orthorhombic Pd2AlPb3 [Fmm2, #42] / PET-OMAD-S (machine-learned potential) (remark: without LO-TO splitting) / highest zone-center phonon frequency 162 cm-1
orthorhombic Pd2InPb3 [Fmm2, #42] / DFT (r2SCAN) / formation energy -0.27 eV/atom